First-principles data

DFT-r2SCAN gives Cs₂Bi₂Ga₂O₇ (space group P3̄m1) a net spin moment of 0.0 μB/atom.
DFT-HSE06 gives Li₂LuYO₄ (space group P2₁) a net spin moment of 0.0 μB/atom.
DD-r2SCANH with spin-orbit coupling predicts that LiTlO₂ (space group I4₁/amd) has an Eg^dir − Eg (DD-r2SCANH) of 1.27 eV.
DFT-PBE predicts that NaSnN (space group P6₃mc) has a density of 4.73 g/cm³, an energy relative to competing phases of 95 meV/atom and an E_coh per atom of 3.23 eV atom⁻¹.
r2SCAN+rVV10 gives Sr₂BiH (space group P4/nmm) a net spin moment of 0.0 μB/atom.
DFT-r2SCAN gives TlPb(NO₂)₃ (space group P1) a net spin moment of 0.0 μB/atom.
DFT-r2SCAN predicts that Mn₃Ni₈Cu₂Ga₃ (space group Pmmm) has a density of 8.61 g/cm³, an E_coh per atom of 4.23 eV atom⁻¹ and a D(EF) of 0.372 per eV per atom.
DFT-r2SCAN predicts that a (101̄0) slab of sudburyite (PdSb) has a specific surface energy of 0.7 J m⁻².